DFT results

We ran harmonic transition-state theory on RPBE//rev-vdW-DF2 on the reaction Ru(EtCp)(dmpd)* → Ru(cyclo[C(CHCH3)CHCHCHCH])(dmpd)* + H* on Ru(0001) precovered with 5.0 H per nm² (1.59 nm² cell, dmpd: 2,4-dimethylpentadienyl) (remark: the search may have missed a lower arrangement of the layer; any barrier to entering the layer is left out; may be too fast, as any rise to the separated fragments isn't counted) and found that its log10 of the unblocked reaction probability per gas-surface encounter at 300 °C (no blocking by the layer) is -15.3.